Calculated properties

Formula	Space group	Case	Method	Result
monoclinic Ba2BiCu2OP	Cm, No. 8	-	r²SCAN	mean atomic volume 24.5 Å³/atom
monoclinic ordered Sn0.5Ge0.5Pb2	Cm, No. 8	-1% uniaxial strain along [010]	r²SCAN	cell length a 15.71 angstrom; cell length b 4.653 angstrom; c lattice constant 6.768 angstrom; density ρ 7.587 g/cm³; mean NN distance 2.783 angstrom; shortest center-to-vertex distance in the Sn coordination polyhedron 2.656 angstrom